r²SCAN gives the F-43m GaAs host with manganese incorporated at 3.12% of the gallium lattice positions (6.9×10²⁰ cm⁻³) (periodic array of neutral dopants, at the undoped r2SCAN lattice, site symmetry -43m, no spin-orbit coupling) (remark: not checked against measurements) a root-mean-square matrix element for hole scattering by dopants, multiplied by the cell volume, at wavevector transfer 0.55 Å⁻¹ and 0.27 eV from the band edge of 110 eV Å³.

TASK on r2SCAN geometries predicts that the F-43m GaSb host with cadmium incorporated at 3.12% of the gallium lattice positions (5.5×10²⁰ cm⁻³) (periodic array of neutral dopants, at the undoped r2SCAN+rVV10 lattice, no spin-orbit coupling) (remark: not checked against measurements) has a root-mean-square matrix element for hole scattering by dopants, multiplied by the cell volume, at wavevector transfer 0.52 Å⁻¹ and 0.30 eV from the band edge of 87 eV Å³.

TASK on r2SCAN geometries gives the F-43m GaSb host with carbon incorporated at 3.12% of the antimony lattice positions (5.5×10²⁰ cm⁻³) (periodic array of neutral dopants, at the undoped r2SCAN+rVV10 lattice, no spin-orbit coupling) (remark: not checked against measurements) a root-mean-square matrix element for hole scattering by dopants, multiplied by the cell volume, at wavevector transfer 0.52 Å⁻¹ and 0.30 eV from the band edge of 97 eV Å³.

r²SCAN gives AlAs (F-43m) with a substitutional magnesium concentration of 1.4×10²¹ cm⁻³ (6.25% of the aluminum sublattice) (periodic array of neutral dopants, at the undoped r2SCAN lattice, no spin-orbit coupling) (remark: not checked against measurements) a root-mean-square matrix element for hole scattering by dopants, multiplied by the cell volume, at wavevector transfer 0.78 Å⁻¹ and 0.18 eV from the band edge of 68 eV Å³.